Calculated properties

HSE06 on r2SCAN+rVV10 geometries run on freestanding (001)-oriented tetragonal ZrO2 (P42/nmc) thin film with a thickness of 6 cation layers, indexed on a 3.6 × 3.6 × 5.2 Å cell, with 2 NH3 taken up on each face per 26 Å² cell (remark: not checked against measurements; it may have no barrier to the lower form; sensitive to the arrangement of H; only metastable; the k-mesh can miss a band edge) finished: electron affinity (from the bulk band edge, mean of both faces) = -0.56 eV
one-shot HSE06 on r2SCAN+rVV10 orbitals and geometries run on freestanding (112)-oriented tetragonal Hf0.5Zr0.5O2 (P42/nmc) thin film with a thickness of 12 cation layers, indexed on a 3.6 × 3.6 × 5.2 Å cell, Hf and Zr in alternate planes, bare (remark: not checked against measurements; it may have no barrier to the lower form; only metastable; the k-mesh can miss a band edge) finished: electron affinity (from the bulk band edge, mean of both faces) = 1.93 eV
r2SCAN+rVV10 run on cubic HfO2 (111) slab model (space group P-43m, 5 cation layers, no substrate), at +1.5% biaxial strain, bare, held to its symmetry (remark: not checked against measurements; keeps its phase only while its symmetry is held; the k-mesh can miss a band edge) finished: electron affinity (from the bulk band edge, polarization's positive face) = 2.73 eV, electron affinity (from the bulk band edge, polarization's negative face) = 2.69 eV